At the r²SCAN level, CdCu2SiSe2S2 in C2 shows an average volume per atom of 20.6 Å^3/atom.